Calculated properties

- Cu2NiSn3 [Cmmm]: r²SCAN crystallographic density Dx 8.22 g/cm3, E_compound − E_competing phases 99 meV atom⁻¹, cohesion energy 3.66 eV/atom, DOS at the Fermi level 0.40 per eV per atom
- O14P8W [R-3m]: r²SCAN crystallographic density Dx 3.57 g/cm3, E_compound − E_competing phases 26 meV atom⁻¹, cohesion energy 5.09 eV/atom